DFT results

crystal; space group; system; theory; result
Nb4GaC3; No. 194; biaxially strained by -0.8% in the (0001) plane; DFT-r2SCAN; "density of states within about 0.4 eV of the Fermi level 0.305 states/eV per atom; energy relative to the unstrained cell 2.459 meV/atom; mean in-plane stress, positive in tension -3.734 GPa"
Co2BC; No. 187; -; DFT-r2SCAN; density of states within about 0.4 eV of the Fermi level 0.504 states/eV per atom
LuMoO4; C2/c; -; DFT-r2SCAN; "density of states within about 0.4 eV of the Fermi level 0.177 states/eV per atom; spin polarisation near the Fermi level 97.86 %; largest spin moment on one atom 0.817 μB"
Nb4WSe10; No. 160; biaxially strained by +3% in the (0001) plane; SG4; density of states within about 0.4 eV of the Fermi level 0.629 states/eV per atom